With PBEsol, we obtain for the non-symmetric (1 $\bar{1}$ 0)/(5 $\bar{1}$ $\bar{1}$2) boundary between C11b WSi$_2$ crystallites misoriented by 70° (remark: not checked against measurements) an interfacial energy of the grain boundary of 1.75 J/m2.
With r2SCAN, we obtain for the NbOI$_2$-type NbOCl$_2$ monolayer (at +2% strain along the halogen-bridged axis with the other axis held, uniform polarization reversal at fixed lattice) (remark: not checked against measurements) a switching barrier of 28.38 meV per 8-atom cell.
Calculations on an O atom (bonded to 3 In and 1 Zn at 1.98 to 2.23 Å) in a-InGaZnO (In:Ga:Zn = 3:1:2) (defect-free, quenched sample 2) with r2SCAN with semicore states (remark: such values missed their lab check; a learned potential made the glass) yield a C_Q(¹⁷O) of 1.33 MHz.
With PBEsol, we obtain for the band of the Mo-N stretch of N bonded to Mo and Si (mixed with the Si-N stretch of N bonded to Mo and Si; one mode per cell) at the reacting site after the step N-MoCl4* + NH3 → N-MoCl3(NH2)* + HCl (earlier: MoCl5 binds at N-H and loses Cl as HCl; one surface proton had also moved) on β-Si3N4(0001) with 6.0 NH2 and 6.0 NH per nm² (1.5 nm² cell) (remark: the product may have lower forms) a bond length averaged over the stretching bonds of 1.759 Å.
With r2SCAN+rVV10, we obtain for a shorted metal-ferroelectric-metal structure of Pca2_1 Hf$_{0.5}$Zr$_{0.5}$O$_2$(001) with W(110) as top and bottom electrodes (8 cation planes thick, ordered alloy, bcc W strained to fit the film, abrupt single-domain model, polarization counted from cubic fluorite, with Ta in place of all the outermost cations and 1/2 O added for each outermost cation at its top interface, polarized toward the top interface, at the interface that the polarization points away from) (remark: not checked against measurements) an areal density of contacts between oxygen in the film and tungsten in the electrode of 18.9 per nm², a length of the shortest contact between oxygen in the film and tungsten in the electrode of 2.07 Å, an average O–W contact length (O in the film, W in the electrode) of 2.18 Å, an areal density of contacts between zirconium in the film and tungsten in the electrode of 13.9 per nm², a length of the shortest contact between zirconium in the film and tungsten in the electrode of 2.94 Å and an average Zr–W contact length (Zr in the film, W in the electrode) of 3.40 Å.
With r2SCAN-D4/SMD//B3LYP-D4, we obtain for the aqueous cleavage of the Zn-O bond of Zn(OH)(H2O)2-OSn(OH)3 (a cluster model of an oxide of In, Ga, Zn or Sn, such as IGZO or ITO) by acid hydrolysis with H3O⁺ (3 further explicit waters, etchant at 1 mol/L, hydrolysis) (remark: this method missed its lab check; includes the metal's uptake of water; the metal may hold too few waters; forms with a further bridge, which can be much lower, were left out) a Gibbs energy of activation Δ‡G from separated reactants (zinc–oxygen bond cleavage, T = 25 °C) of -97.5 kJ mol⁻¹ and a Gibbs free energy of the product complex relative to the separated reactants at 25 °C of -106.1 kJ mol⁻¹.
With r2SCAN+rVV10 with PBEsol's Born charges and ε∞, we obtain for a rock-salt MgO supercell with 8 of its 16 Mg atoms replaced by Be (one quasi-random cell, stress-free, space group P1, pseudocubic axes a ≤ b ≤ c, single domain at 0 K and fixed strain) (remark: this method missed its lab check; the rock-salt cell is probably only metastable; r2SCAN+rVV10 misses the rise in permittivity seen in real (Be,Mg)O films) a mean zero-frequency dielectric permittivity ε(0) of 14.6, an ε$_a$(0) of 12.6, a zero-frequency dielectric constant for E ∥ b of 17.2 and a total (ionic + electronic) dielectric constant in the c direction of 14.0.
With harmonic transition-state theory on r2SCAN+rVV10//rev-vdW-DF2, we obtain for AlH$_2$(Me-amd)* decomposition to AlH$_2$* and Me-amd* on Ru(0001) (Me-amd: N,N'-dimethylacetamidinate) (remark: the same calculation in rev-vdW-DF2 missed its lab check on barriers) a log10 of the forward rate coefficient in s⁻¹ at 200 °C of 4.6, a log10 of the forward rate coefficient in s⁻¹ at 300 °C of 5.6, a log10 of the forward rate coefficient in s⁻¹ at 400 °C of 6.2, a log10(k$_{rev}$/s⁻¹) at 300 °C, per site at unit coverages of 9.8 and a reactive sticking coefficient at 300 °C (log10) of 0.0.
Calculations on electron-impact ion-pair formation from gas-phase ZrF$_4$(PH$_3$) producing ZrF$_4$⁻ and PH$_3$⁺ with ωB97M-V//ωB97X-D3(BJ) (remark: not checked against measurements) yield a thermodynamic threshold energy at 0 K of 9.65 eV.
Calculations on an N-Ga2Al dangling bond near the polar Al$_{0.25}$Ga$_{0.75}$N/Si$_3$N$_4$ interfaces (1.0 Å into the Al0.25Ga0.75N from interface 2, the N face, (000-1), of Al0.25Ga0.75N against Si3N4) with HSE06 (remark: one site in one model; a metastable level; the defect moves or rebonds away from this site; a nearby site is lower; a lower state of another sort isn't counted; this method failed its lab check on Si and SiC) yield a Fermi level position above the Al$_{0.25}$Ga$_{0.75}$N VBM where the stable charge state changes between +1 and 0 of 2.13 eV, a thermodynamic transition level (+1/0), energy below the conduction band edge of Al$_{0.25}$Ga$_{0.75}$N of 1.60 eV, a (+1/0) charge transition level above the VBM of amorphous Si$_3$N$_4$ of 1.65 eV, a separation between the amorphous Si$_3$N$_4$ conduction-band edge and the +1/0 trap level, E$_C$ − E$_t$ of 2.80 eV, a Fermi level position above the Al$_{0.25}$Ga$_{0.75}$N VBM where the stable charge state changes between 0 and -1 of 1.07 eV and a thermodynamic transition level (0/-1), energy below the conduction band edge of Al$_{0.25}$Ga$_{0.75}$N of 2.65 eV.
Calculations on F on O's site next to F on O's site in monoclinic HfO2 in P21/c (charge -2, on the O site with 3 Hf at 2.04 to 2.14 Å, atom: Hf with 5 O at 2.06 to 2.66 Å and 1 F at 2.25 Å, 1.8 Å from the defect) with r2SCAN ΔSCF (remark: such values missed their lab check, which had only other elements; the frozen core may make Hf's shifts 10 to 20% too large) yield a Hf 4f core-level binding energy shift from the defect-free crystal of -2.20 eV, a Hf 4f BE shift due to initial-state effects, relative to the perfect lattice of -1.15 eV and a final-state term of the Hf 4f CLS (referenced to the defect-free bulk) of -1.05 eV.
With HSE06-D3(BJ)//r2SCAN+rVV10 with a CCSD(T) cluster correction, we obtain for the etch step (*O)SiF3 + H2S(g) → *OH + SiF3(SH)(g) (H2S breaking the last Si-O back bond; once the site has reacted with 2 HF) on α-cristobalite SiO2(101) with 4.9 single silanols per nm² (1.63 nm² cell) (remark: not checked against measurements) a reactant adsorption energy (negative if bound) of -0.48 eV, an overall reaction energy (isolated reactants to isolated products) of 0.94 eV, a reaction energy from separated reactants to adsorbed products of 0.37 eV and a desorption energy of the gas-phase product of 0.57 eV.